DFT results

1. Al-doped m-Hf0.5Zr0.5O2 (P21/c), 6.25 cat% Al, with 1.56% compensating O vacancies, +2% biaxial strain relative to the polar phase's (001) plane, lowest-energy orientation for this phase, one Hf15Zr15Al2O63 SQS cell: r2SCAN+rVV10 average effective coordination number of Al 5.1, average bond length of Al 1.917 Å, average effective coordination number of Hf 6.5, average bond length of Hf 2.121 Å, average effective coordination number of Zr 6.5, average bond length of Zr 2.128 Å
2. (Mg, Si)-codoped w-AlN with Mg on 16.7% and Si on 16.7% of cation sites, fully relaxed, single Al32Mg8Si8N48 SQS: r2SCAN+rVV10 average effective coordination number of Al 3.9, average bond length of Al 1.884 Å, average effective coordination number of Mg 3.9, average bond length of Mg 2.029 Å, average effective coordination number of Si 3.9, average bond length of Si 1.769 Å
3. w-AlN:Gd with Gd at 16.7% of cation sites, (0001) film, +3% epitaxial strain, one Al40Gd8N48 SQS supercell: r2SCAN+rVV10 average effective coordination number of Al 3.9, average bond length of Al 1.934 Å, average effective coordination number of Gd 4.2, average bond length of Gd 2.274 Å, average effective coordination number of N 3.6, average bond length of N 1.951 Å
4. zinc blende Al0.67Sc0.33N doped with 16.7% Y on the cation sites, fully relaxed, single Al24Sc16Y8N48 SQS: r2SCAN+rVV10 average effective coordination number of Al 4.0, average bond length of Al 1.928 Å, average effective coordination number of Sc 4.0, average bond length of Sc 2.086 Å, average effective coordination number of Y 4.0, average bond length of Y 2.221 Å
5. rock salt Al0.67Sc0.33N with Lu on 2.08% of the cation sites, stress-free, one quasi-random Al31Sc16LuN48 cell: r2SCAN+rVV10 average effective coordination number of Al 5.8, average bond length of Al 2.072 Å, average effective coordination number of Sc 5.9, average bond length of Sc 2.166 Å, average effective coordination number of Lu 5.9, average bond length of Lu 2.202 Å
6. tetragonal (P42/nmc) HfO2 with Al on 6.25% of the cation sites, compensating vacancies on 1.56% of the O sites and uncompensated vacancies on 3.12% of the O sites, stress-free, one quasi-random Hf30Al2O61 cell: r2SCAN+rVV10 (remark: the tetragonal cell is distorted, and is tetragonal only on average) average effective coordination number of Al 4.0, average bond length of Al 1.793 Å, average effective coordination number of Hf 6.4, average bond length of Hf 2.130 Å, average effective coordination number of O 3.2, average bond length of O 2.101 Å
7. layered hexagonal (held flat) AlN with Sc on 16.7% of the cation sites, with the dopants filling whole columns along c, stress-free, Al40Sc8N48 cell: r2SCAN+rVV10 average effective coordination number of Al 4.5, average bond length of Al 1.956 Å, average effective coordination number of Sc 5.0, average bond length of Sc 2.095 Å, average effective coordination number of N 4.5, average bond length of N 1.975 Å
8. layered hexagonal (held flat) AlN with Zn on 4.17% of the cation sites and Ta on 2.08% of the cation sites, stress-free, one quasi-random Al45Zn2TaN48 cell: r2SCAN+rVV10 average effective coordination number of Al 4.6, average bond length of Al 1.945 Å, average effective coordination number of Zn 4.7, average bond length of Zn 2.062 Å, average effective coordination number of Ta 4.7, average bond length of Ta 1.989 Å
9. rutile TiO2 with 1 Ti replaced by Al and 1 by Ta in a supercell of 8 formula units, lowest-energy arrangement considered, (101) film with in-plane lattice parameters fixed to those of RuO2, SG P1: r2SCAN+rVV10 (remark: not checked against measurements; for one orientation of the dopants) effective CN of Al atoms 6, greatest distance of any Al atom from its ideal site 0.01 Å, average Ta bond length 1.969 Å, shortest Ta bond length 1.957 Å, effective CN of Ta atoms 6, greatest distance of any Ta atom from its ideal site 0.02 Å
10. monoclinic (P21/c) ZrO2 where Al and Ge occupy 6.25% and 3.12% of the cation sites and compensating vacancies occupy 1.56% of the O sites, fully relaxed, single Zr29Al2GeO63 SQS: r2SCAN+rVV10 average effective coordination number of Al 5.1, average bond length of Al 1.910 Å, average effective coordination number of Zr 6.5, average bond length of Zr 2.129 Å, average effective coordination number of Ge 5.4, average bond length of Ge 1.902 Å
11. polar orthorhombic (Pca21) HfO2 with Al on 6.25% of the cation sites, Y on 6.25% of the cation sites and compensating vacancies on 3.12% of the O sites, stress-free, one quasi-random Hf28Al2Y2O62 cell: r2SCAN+rVV10 (remark: the polar phase is strongly distorted) average effective coordination number of Al 4.6, average bond length of Al 1.864 Å, average effective coordination number of Hf 6.5, average bond length of Hf 2.123 Å, average effective coordination number of Y 6.8, average bond length of Y 2.296 Å
12. sphalerite-type AlN with Sr and Sn occupying 16.7% and 16.7% of the cation sublattice, respectively, fully relaxed, single Al32Sr8Sn8N48 SQS: r2SCAN+rVV10 average effective coordination number of Al 3.9, average bond length of Al 1.912 Å, average effective coordination number of Sn 4.0, average bond length of Sn 2.078 Å, average effective coordination number of Sr 4.0, average bond length of Sr 2.400 Å
13. t-ZrO2:Al (P42/nmc) with 18.8% Al on the cation sublattice and 4.69% charge-compensating V_O on the O sublattice, fully relaxed, single Zr26Al6O61 SQS: r2SCAN+rVV10 (remark: the tetragonal cell is distorted, and is tetragonal only on average) average effective coordination number of Al 4.6, average bond length of Al 1.850 Å, average effective coordination number of Zr 6.5, average bond length of Zr 2.137 Å, average effective coordination number of O 3.0, average bond length of O 2.068 Å
14. Al-substituted Pbca ZrO2 (antipolar orthorhombic), Al/(all cations) = 6.25%, compensating O vacancy site fraction = 1.56%, -3% biaxial strain relative to the polar phase's (111) plane, lowest-energy orientation for this phase, one Zr30Al2O63 SQS cell: r2SCAN+rVV10 average effective coordination number of Al 5.1, average bond length of Al 1.903 Å, average effective coordination number of Zr 6.7, average bond length of Zr 2.127 Å, average effective coordination number of O 3.3, average bond length of O 2.108 Å
15. w-AlN:La with La at 16.7% of cation sites, (0001) film, -1% epitaxial strain, one Al40La8N48 SQS supercell: r2SCAN+rVV10 average effective coordination number of Al 3.9, average bond length of Al 1.906 Å, average effective coordination number of La 4.1, average bond length of La 2.329 Å, average effective coordination number of N 3.5, average bond length of N 1.915 Å
16. (In, La)-codoped w-AlN with In on 12.5% and La on 12.5% of cation sites, fully relaxed, single Al36In6La6N48 SQS: r2SCAN+rVV10 average effective coordination number of Al 4.0, average bond length of Al 1.914 Å, average effective coordination number of La 3.9, average bond length of La 2.330 Å, average effective coordination number of In 4.0, average bond length of In 2.149 Å
17. wurtzite AlN doped with 8.33% La on the cation sites, with the dopants aligned in continuous columns along the c axis, σ = 0, Al44La4N48 supercell: r2SCAN+rVV10 average effective coordination number of Al 4.0, average bond length of Al 1.901 Å, average effective coordination number of La 4.6, average bond length of La 2.375 Å, average effective coordination number of N 3.7, average bond length of N 1.903 Å
18. layered hexagonal Al0.75Sc0.25N doped with 8.33 cat% Ga, held flat, wz (0001) in-plane lattice, ε_∥ = 0%, 1 SQS, Al32Sc12Ga4N48: r2SCAN+rVV10 average effective coordination number of Al 3.5, average bond length of Al 1.845 Å, average effective coordination number of Ga 3.3, average bond length of Ga 1.864 Å, average effective coordination number of Sc 4.3, average bond length of Sc 2.036 Å
19. (Li, V)-codoped w-AlN with Li on 4.17% and V on 4.17% of cation sites, fully relaxed, single Al44Li2V2N48 SQS: r2SCAN+rVV10 average effective coordination number of Al 3.9, average bond length of Al 1.886 Å, average effective coordination number of Li 3.9, average bond length of Li 2.030 Å, average effective coordination number of V 3.9, average bond length of V 1.821 Å
20. layered hexagonal Al0.67Sc0.33N doped with 8.33 cat% La, held flat, wz (0001) in-plane lattice, ε_∥ = -1%, 1 SQS, Al28Sc16La4N48: r2SCAN+rVV10 average effective coordination number of Al 3.4, average bond length of Al 1.850 Å, average effective coordination number of Sc 4.0, average bond length of Sc 2.046 Å, average effective coordination number of La 4.3, average bond length of La 2.290 Å
21. layered hexagonal polymorph of AlN (kept unbuckled) containing 8.33% beryllium in its cation sublattice and 8.33% oxygen in its anion sublattice, fully relaxed, single Al44Be4N44O4 SQS: r2SCAN+rVV10 average effective coordination number of Al 4.7, average bond length of Al 1.933 Å, average effective coordination number of Be 3.4, average bond length of Be 1.795 Å, average effective coordination number of N 4.6, average bond length of N 1.923 Å
22. polar orthorhombic (Pca21) Hf0.5Zr0.5O2 with La on 6.25% of the cation sites, Al on 6.25% of the cation sites and compensating vacancies on 3.12% of the O sites, stress-free, one quasi-random Hf14Zr14La2Al2O62 cell: r2SCAN+rVV10 (remark: the polar phase is strongly distorted) average effective coordination number of Al 4.8, average bond length of Al 1.888 Å, average effective coordination number of O 3.1, average bond length of O 2.114 Å
23. anatase TiO2 with 2 Al for Ti and 1 O vacancy in 12 formula units, lowest arrangement found, stress-free, space group C2/m: r2SCAN+rVV10 (remark: not checked against measurements) effective CN of Al atoms 4.9, greatest distance of any Al atom from its ideal site 0.30 Å, greatest distance of any O atom from its ideal site 1.21 Å
24. layered hexagonal (held flat) AlN with Sc on 16.7% of the cation sites, stress-free, one quasi-random Al40Sc8N48 cell: r2SCAN+rVV10 average effective coordination number of Al 4.6, average bond length of Al 1.961 Å, average effective coordination number of Sc 4.9, average bond length of Sc 2.093 Å, average effective coordination number of N 4.6, average bond length of N 1.978 Å
25. wurtzite Al0.67Sc0.33N with Mg on 2.08% of the cation sites and Ti on 2.08% of the cation sites, stress-free, one quasi-random Al30Sc16TiMgN48 cell: r2SCAN+rVV10 average effective coordination number of Al 4.0, average bond length of Al 1.906 Å, average effective coordination number of Sc 4.0, average bond length of Sc 2.075 Å, average effective coordination number of Mg 4.0, average bond length of Mg 2.061 Å
26. anatase TiO2 with 2 Al for Ti and 2 F for O in 8 formula units, lowest arrangement found, stress-free, space group P2221: r2SCAN+rVV10 (remark: not checked against measurements) effective CN of Al atoms 5.8, greatest distance of any Al atom from its ideal site 0.12 Å, greatest distance of any O atom from its ideal site 0.15 Å, greatest distance of any F atom from its ideal site 0.21 Å
27. layered hexagonal AlN doped with 33.3 cat% Lu, held flat, wz (0001) in-plane lattice, ε_∥ = -2%, 1 SQS, Al32Lu16N48: r2SCAN+rVV10 average effective coordination number of Al 3.3, average bond length of Al 1.812 Å, average effective coordination number of Lu 4.1, average bond length of Lu 2.107 Å, average effective coordination number of N 2.9, average bond length of N 1.854 Å
28. w-AlN:Gd with Gd at 8.33% of cation sites, (0001) film, +1% epitaxial strain, one Al44Gd4N48 SQS supercell: r2SCAN+rVV10 average effective coordination number of Al 4.0, average bond length of Al 1.909 Å, average effective coordination number of Gd 4.1, average bond length of Gd 2.232 Å, average effective coordination number of N 3.8, average bond length of N 1.916 Å
29. O-substituted wurtzite AlN (anion-site fraction 6.25%) with compensating cation vacancies (cation-site fraction 2.08%), (0001)-oriented film, +2% biaxial strain, Al47N45O3 supercell: r2SCAN+rVV10 average effective coordination number of Al 4.0, average bond length of Al 1.901 Å, average effective coordination number of N 4.0, average bond length of N 1.905 Å, average effective coordination number of O 3.0, average bond length of O 1.830 Å
30. cubic rocksalt (B1) Al0.75Sc0.25N with 12.5% lutetium substitution on the cation sublattice, fully relaxed, single Al30Sc12Lu6N48 SQS: r2SCAN+rVV10 average effective coordination number of Al 5.7, average bond length of Al 2.078 Å, average effective coordination number of Sc 5.9, average bond length of Sc 2.181 Å, average effective coordination number of Lu 5.9, average bond length of Lu 2.230 Å
31. rock salt Al0.67Sc0.33N with In on 2.08% of the cation sites, stress-free, one quasi-random Al31Sc16InN48 cell: r2SCAN+rVV10 average effective coordination number of Al 5.8, average bond length of Al 2.070 Å, average effective coordination number of Sc 5.9, average bond length of Sc 2.165 Å, average effective coordination number of In 5.9, average bond length of In 2.198 Å
32. wurtzite Al0.75Sc0.25N with Y on 12.5% of the cation sites, stress-free, one quasi-random Al30Sc12Y6N48 cell: r2SCAN+rVV10 average effective coordination number of Al 3.9, average bond length of Al 1.912 Å, average effective coordination number of Y 4.2, average bond length of Y 2.220 Å, average effective coordination number of Sc 4.0, average bond length of Sc 2.092 Å